We ran BEEF-vdW on rev-vdW-DF2 geometries on an ordered monolayer of the carboxylic acid C9H18O2 (R-COOH → RCOO* + ½ H2, R = octyl) on bare Nb(110) (3.72 molecules per nm², 2 per cell) (remark: not checked against measurements) and found that its bare-surface work function Φ_0 is 4.67 eV.
When an ordered monolayer of the phosphonic acid C18H39O3P (R-PO(OH)2 → RPO3H* + ½ H2, R = octadecyl) on adsorbate-free Rh(111) surface (Γ = 4.6 molecules nm⁻², 2/cell) is calculated with optB88-vdW on rev-vdW-DF2 geometries (remark: not checked against measurements; noisy by about 0.05 eV), the bare-surface work function Φ_0 is 5.46 eV.
We ran rev-vdW-DF2 on an ordered monolayer of the carboxylic acid C7HF5O2 (R-COOH → RCOO* + ½ H2, R = pentafluorophenyl) on adsorbate-free Ta(110) surface (Γ = 3.72 molecules nm⁻², 2/cell) (remark: not checked against measurements) and found that its bare-surface work function Φ_0 is 4.99 eV.
When an ordered monolayer of the amine C10H6F17N (R-NH2 → RNH2*, R = 1H,1H,2H,2H-perfluorodecyl) on bare WC(0001), ending in W (Γ = 3.42 molecules nm⁻², 1/cell) is calculated with optB88-vdW on rev-vdW-DF2 geometries (remark: not checked against measurements; noisy by about 0.05 eV), the bare-surface work function Φ_0 is 5.09 eV.
When an ordered monolayer of the alkyne C6H10 (R-C≡CH → RCC* + ½ H2, R = butyl) on adsorbate-free Ag(111) surface (Γ = 3.97 molecules nm⁻², 2/cell) is calculated with optB88-vdW on rev-vdW-DF2 geometries (remark: not checked against measurements; noisy by about 0.05 eV), the bare-surface work function Φ_0 is 4.80 eV.
When an ordered monolayer of the amine C6H7N (R-NH2 → RNH2*, R = phenyl) on pristine (110) face of RuAl (Γ = 3.99 molecules nm⁻², 2/cell) is calculated with optB88-vdW on rev-vdW-DF2 geometries (remark: not checked against measurements; r2SCAN+rVV10's magnetism here may be an artefact; noisy by about 0.05 eV), the bare-surface work function Φ_0 is 4.92 eV.
When an ordered monolayer of the thiol C12H10S (R-SH → RS* + ½ H2, R = biphenyl-4-yl) on adsorbate-free Ir(111) surface (Γ = 4.49 molecules nm⁻², 2/cell) is calculated with r2SCAN+rVV10 on rev-vdW-DF2 geometries (remark: not checked against measurements), the bare-surface work function Φ_0 is 5.64 eV.
We ran rev-vdW-DF2 on an ordered monolayer of the thiol C12H23F3S (R-SH → RS* + ½ H2, R = 12,12,12-trifluorododecyl) on adsorbate-free Al(111) surface (Γ = 3.63 molecules nm⁻², 1/cell) (remark: not checked against measurements) and found that its bare-surface work function Φ_0 is 4.27 eV.
We ran BEEF-vdW on rev-vdW-DF2 geometries on an ordered monolayer of the thiol C12H26S (R-SH → RS* + H*, R = dodecyl, H* on a surface anion) on bare RuO2(110) (2.55 molecules per nm², 1 per cell) (remark: not checked against measurements; r2SCAN+rVV10's magnetism here may be an artefact) and found that its bare-surface work function Φ_0 is 5.78 eV.
When an ordered monolayer of the thiol C12H26S (R-SH → RS* + ½ H2, R = dodecyl) on adsorbate-free Ru(101̄0) surface (Γ = 3.49 molecules nm⁻², 2/cell) is calculated with optB88-vdW on rev-vdW-DF2 geometries (remark: not checked against measurements; noisy by about 0.05 eV), the bare-surface work function Φ_0 is 5.04 eV.
We ran rev-vdW-DF2 on an ordered monolayer of the carboxylic acid C5H10O2 (R-COOH → RCOO* + ½ H2, R = butyl) on pristine tetragonal W₂N (001), isostructural with β-Mo₂N (Γ = 5.46 molecules nm⁻², 1/cell) (remark: not checked against measurements) and found that its bare-surface work function Φ_0 is 4.23 eV.
When an ordered monolayer of the carboxylic acid C13H26O2 (R-COOH → RCOO* + ½ H2, R = dodecyl) on unpassivated (001) face of β-Mo₂N (Γ = 5.54 molecules nm⁻², 1/cell) is calculated with BEEF-vdW on rev-vdW-DF2 geometries (remark: not checked against measurements; r2SCAN+rVV10's magnetism here may be an artefact), the bare-surface work function Φ_0 is 4.06 eV.